Computed values

Within r2SCAN, an O atom (bonded to 1 In, 1 Ga and 2 Zn; 3.59 Å from the defect) at an O vacancy (charge +2; the missing O was bonded to 1 In and 3 Zn; nearest metals Zn at 2.0 Å, Zn at 2.1 Å, In at 2.3 Å, Zn at 2.6 Å and In at 3.2 Å) in amorphous form of InGaZnO4 (remark: such values missed their lab check; a learned potential made the glass) is found to have a ¹⁷O quadrupolar coupling constant C_Q of -2.85 MHz and a η_Q of 0.45.